HSE run on interstitial H near the interface of SiO2 on relaxed Si0.75Ge0.25(001), 0.2 Å into the Si₀.₇₅Ge₀.₂₅ from interface 1, 2 Si neighbours at charge +1, 1 Si at charge -1 (remark: one site in one model; a metastable level; its depth differs with its charge; this method missed its lab check) finished: transition level above valence band of Si0.75Ge0.25 (0/-1) = 0.46 eV, transition level below conduction band of Si0.75Ge0.25 (0/-1) = 0.55 eV, transition level above valence band of amorphous SiO2 (0/-1) = 4.61 eV, transition level below conduction band of amorphous SiO2 (0/-1) = 2.86 eV
r2SCAN+rVV10 run on MgO (100) surface, no adsorbates, ligand transfer O* + TaF5 → O-TaF4* + F*, which hands F to a top Mg atom (originally bonded to 5 O), simulation cell with a 1.41 nm² cross-section parallel to the surface (remark: the saddle may be that of another motion) finished: F-Mg distance at the transition state (a bond that the reaction forms) = 1.85 Å, Ta-O distance at the transition state (a bond that the reaction forms) = 1.98 Å, Ta-F distance at the transition state (a bond that the reaction breaks) = 4.50 Å, lower bound on the transition state's imaginary frequency = 111 cm-1